{"compound": "monoclinic NaSbS2", "space_group": "C2/c", "system": "started as P-1", "method": "DFT-r2SCAN", "formation energy [eV atom⁻¹]": -0.82}
{"compound": "ZrI2", "space_group": "R-3", "method": "DFT (LDA)", "DOS near EF (about ±0.4 eV) [states/eV per atom]": 0.663}
{"compound": "tetragonal V2Ta2Si4As3P", "space_group": "I4mm, no. 107", "method": "DFT-HSE06", "computed band gap [eV]": 0.00}
{"compound": "trigonal Mn2PbF6", "space_group": "P-31m, no. 162", "system": "spins ferromagnetic", "method": "DFT-HSE06", "computed band gap [eV]": 4.49}
{"compound": "Ta5Nb3Mn4In4", "space_group": "I4mm", "method": "vdW-DF2", "DOS near EF (about ±0.4 eV) [states/eV per atom]": 0.808}
{"compound": "hexagonal Co2ScC", "space_group": "P6_222, no. 180", "system": "at 10 GPa", "method": "SCAN", "DOS near EF (about ±0.4 eV) [states/eV per atom]": 0.765}
{"compound": "tetragonal AlGd3O", "space_group": "P-4m2, no. 115", "method": "DFT-HSE06", "computed band gap [eV]": 0.00}
{"compound": "monoclinic C10H24N2NiO6", "space_group": "C2, no. 5", "system": "at 2 GPa", "method": "DFT-HSE06", "computed band gap [eV]": 5.53}
{"compound": "MnCo2Zn3", "space_group": "Cmmm", "system": "+0.5% biaxial strain in the (001) plane", "method": "DFT-PBEsol", "DOS near EF (about ±0.2 eV) [states/eV per atom]": 0.873, "spin polarization near EF [%]": -57.58, "largest atomic spin magnetic moment [μ_B]": 2.916, "strain energy [meV atom⁻¹]": 0.318, "average in-plane stress (tensile positive) [GPa]": 0.752}
{"compound": "hexagonal In5C3N", "space_group": "P6_3mc, no. 186", "system": "-1.5% biaxial strain in the (10-10) plane", "method": "vdW-DF2", "cell volume per atom [Å^3/atom]": 18.4}
{"compound": "tetragonal Ta2LuYO8", "space_group": "I-4, no. 82", "method": "DFT-HSE06", "computed smallest direct gap [eV]": 6.247}
{"compound": "trigonal Tl4Fe3Mn2", "space_group": "P-3m1, no. 164", "system": "at 12 GPa", "method": "PET-OMat-S (machine-learned potential)", "cell volume per atom [Å^3/atom]": 15.1}
{"compound": "BaSrLaNbO6", "space_group": "Cm", "method": "DFT-PBEsol", "strong-absorption edge at α = 10 × 10⁴ cm⁻¹ [eV]": 3.989, "R at 589 nm [%]": 16.39, "index of refraction n for 589 nm light": 2.360, "extinction coefficient κ (λ = 589 nm)": 0.000, "index of refraction n for 193 nm light": 2.237, "extinction coefficient κ (λ = 193 nm)": 1.148}
{"compound": "PrSeCl", "space_group": "P4/nmm", "method": "DFT-PBEsol", "G_VRH [GPa]": 34.53, "modulus of elasticity (Hill average) [GPa]": 89.06, "elastic tensor component C11 [GPa]": 106.8, "elastic tensor component C12 [GPa]": 55.50, "elastic tensor component C13 [GPa]": 43.69, "elastic tensor component C33 [GPa]": 136.4}
{"compound": "HfFeRhAl", "space_group": "F-43m", "method": "MACE-MPA-0 (machine-learned potential)", "formation energy [eV atom⁻¹]": -0.68}
{"compound": "HP1-SiS2", "system": "+3.6% shear strain between [010] and [100]", "method": "r2SCAN+D3(BJ)", "directionally averaged hole effective mass (harmonic mean) [m_e]": 1.460, "strain energy [meV atom⁻¹]": 1.036, "shearing stress [GPa]": 0.405}